First-principles data

La5Bi4Se [No. 71]
functional: r2SCAN+rVV10
elastic constant C44: 19.4 GPa
elastic constant C55: 61.6 GPa
elastic constant C66: 20.2 GPa

Y6AgAl5 [Cmmm]
functional: r2SCAN
elastic constant C44: 63.8 GPa
elastic constant C55: 65.1 GPa
elastic constant C66: 11.0 GPa

CH5NTeZn [Pbca]
functional: r2SCAN+rVV10
elastic constant C11: 52.5 GPa
elastic constant C12: 6.2 GPa
elastic constant C13: 10.0 GPa
elastic constant C22: 17.6 GPa
elastic constant C23: 8.6 GPa
elastic constant C33: 50.5 GPa

CsNa2NpO5 [Immm]
functional: r2SCAN
remark: elastically unstable
elastic constant C44: -12.8 GPa
elastic constant C55: 33.5 GPa
elastic constant C66: 29.0 GPa

CaMg2F6 [No. 12]
functional: r2SCAN
elastic constant C44: 37.9 GPa
elastic constant C55: 47.6 GPa
elastic constant C66: 19.9 GPa
elastic constant C15: 7.8 GPa
elastic constant C25: 7.7 GPa
elastic constant C35: -11.3 GPa

Ca2Ga2Al [C2/m]
functional: r2SCAN
elastic constant C44: 43.5 GPa
elastic constant C55: 39.8 GPa
elastic constant C66: 40.3 GPa
elastic constant C15: -1.0 GPa
elastic constant C25: 2.8 GPa
elastic constant C35: -0.3 GPa

SmMnSi2 [No. 63]
functional: r2SCAN
elastic constant C11: 154 GPa
elastic constant C12: 46.5 GPa
elastic constant C13: 44.3 GPa
elastic constant C22: 195 GPa
elastic constant C23: 64.8 GPa
elastic constant C33: 152 GPa

HfNb5C4 [No. 12]
functional: r2SCAN
elastic constant C44: 138 GPa
elastic constant C55: 82.0 GPa
elastic constant C66: 115 GPa
elastic constant C15: -21.3 GPa
elastic constant C25: 0.3 GPa
elastic constant C35: 16.3 GPa

Nb3Pt4Al2 [No. 12]
functional: r2SCAN
elastic constant C46: -22.8 GPa

CaLa2CrO6 [P-1]
functional: r2SCAN+U
elastic constant C45: -4.2 GPa
elastic constant C46: -6.5 GPa
elastic constant C56: 17.4 GPa

Lu2Mo2C3 [C2/m]
functional: r2SCAN
elastic constant C46: 9.9 GPa

CuGaSeS [Cc]
functional: r2SCAN
elastic constant C46: 0.3 GPa

FeNiSb4 [No. 10]
functional: r2SCAN
elastic constant C44: 48.0 GPa
elastic constant C55: 96.9 GPa
elastic constant C66: 83.1 GPa
elastic constant C15: -1.4 GPa
elastic constant C25: 5.9 GPa
elastic constant C35: -0.2 GPa

Y2MnFeO6 [No. 14]
functional: r2SCAN+U
elastic constant C11: 289 GPa
elastic constant C12: 134 GPa
elastic constant C13: 122 GPa
elastic constant C22: 273 GPa
elastic constant C23: 121 GPa
elastic constant C33: 296 GPa

Eu2Zn2As3 [No. 12]
functional: r2SCAN
elastic constant C46: -3.1 GPa

Fe6Ga5 [No. 12]
functional: r2SCAN
elastic constant C44: 76.3 GPa
elastic constant C55: 65.2 GPa
elastic constant C66: 66.7 GPa
elastic constant C15: 7.7 GPa
elastic constant C25: 2.1 GPa
elastic constant C35: -8.8 GPa

Y3Ga2Sn2 [No. 71]
functional: r2SCAN
elastic constant C11: 150 GPa
elastic constant C12: 50.8 GPa
elastic constant C13: 37.7 GPa
elastic constant C22: 109 GPa
elastic constant C23: 32.4 GPa
elastic constant C33: 163 GPa

NiCoS4 [No. 14]
functional: r2SCAN
elastic constant C46: -0.3 GPa

Li2MgIr [No. 215]
functional: r2SCAN
elastic constant C11: 83.5 GPa
elastic constant C12: 57.9 GPa
elastic constant C44: 54.1 GPa

Sr2Cu2ZrS5 [No. 12]
functional: r2SCAN
elastic constant C46: 8.4 GPa

La2InSi [Amm2]
functional: r2SCAN
elastic constant C44: 30.0 GPa
elastic constant C55: 28.8 GPa
elastic constant C66: 60.4 GPa

LiEuAsS3 [No. 14]
functional: r2SCAN
elastic constant C11: 70.5 GPa
elastic constant C12: 23.9 GPa
elastic constant C13: 20.4 GPa
elastic constant C22: 70.2 GPa
elastic constant C23: 28.2 GPa
elastic constant C33: 61.0 GPa

Mg6Pt5Zn [No. 10]
functional: r2SCAN
elastic constant C11: 206 GPa
elastic constant C12: 87.8 GPa
elastic constant C13: 51.2 GPa
elastic constant C22: 199 GPa
elastic constant C23: 79.4 GPa
elastic constant C33: 201 GPa

Ba2Fe3O8 [No. 2]
functional: r2SCAN+U
elastic constant C24: 24.1 GPa
elastic constant C25: -11.0 GPa
elastic constant C26: 21.0 GPa
elastic constant C34: 5.9 GPa
elastic constant C35: 4.4 GPa
elastic constant C36: -8.9 GPa

T-La2CuO4 [I4/mmm]
functional: r2SCAN
elastic constant C11: 293 GPa
elastic constant C12: 80.0 GPa
elastic constant C13: 107 GPa
elastic constant C33: 278 GPa
elastic constant C44: 51.3 GPa
elastic constant C66: 61.8 GPa

LaCrS3 [Pnma]
functional: r2SCAN
elastic constant C44: 55.9 GPa
elastic constant C55: 50.3 GPa
elastic constant C66: 65.9 GPa

CoO2 [No. 12]
functional: r2SCAN+U+rVV10
elastic constant C46: -5.7 GPa

Ca2MgAs2 [No. 36]
functional: r2SCAN+rVV10
elastic constant C11: 115 GPa
elastic constant C12: 32.4 GPa
elastic constant C13: 30.6 GPa
elastic constant C22: 87.9 GPa
elastic constant C23: 32.2 GPa
elastic constant C33: 57.9 GPa

TeSe2 [No. 4]
functional: r2SCAN+rVV10
elastic constant C11: 58.9 GPa
elastic constant C12: 11.5 GPa
elastic constant C13: 15.9 GPa
elastic constant C22: 22.9 GPa
elastic constant C23: 9.3 GPa
elastic constant C33: 20.2 GPa

GaVO3 [P21/m]
functional: r2SCAN+U
elastic constant C44: 61.6 GPa
elastic constant C55: 29.5 GPa
elastic constant C66: 66.8 GPa
elastic constant C15: 12.7 GPa
elastic constant C25: 30.6 GPa
elastic constant C35: 36.5 GPa

Sc4Co3Rh [No. 47]
functional: r2SCAN
elastic constant C44: 76.1 GPa
elastic constant C55: 63.7 GPa
elastic constant C66: 63.7 GPa

C10H12O4 [P-1]
functional: r2SCAN+rVV10
elastic constant C24: 0.9 GPa
elastic constant C25: 4.7 GPa
elastic constant C26: -0.4 GPa
elastic constant C34: 0.1 GPa
elastic constant C35: -14.0 GPa
elastic constant C36: 0.7 GPa